Crystal  Symmetry  Theory  Result
CaMnGe₂O₇  C2  r²SCAN+U shifted to the HSE06 gap  refractive index at 589 nm in a direction 38° from the a axis 2.06; refractive index n for 589 nm light polarised at 47° to the c axis 2.14; b-axis refractive index at 589 nm 2.15
HfP₂O₇  P1̄  r²SCAN shifted to the HSE06 gap  principal refractive index at 589 nm (32° from b) 1.60; refractive index n for 589 nm light polarised at 32° to the c axis 1.62; refractive index at 589 nm in a direction 30° from the a axis 1.63
RaLa₂Cr₂O₇  I4/mmm  r²SCAN+U shifted to the HSE06 gap  index of refraction at 589 nm for light polarized perpendicular to the c-axis 2.17; index of refraction along c at a wavelength of 589 nm 2.23
CrVO₃  P1  r²SCAN+U shifted to the HSE06 gap  refractive index n for 589 nm light polarised at 38° to the c axis 2.42; principal refractive index at 589 nm (44° from b) 2.48; refractive index at 589 nm in a direction 6° from the a axis 2.52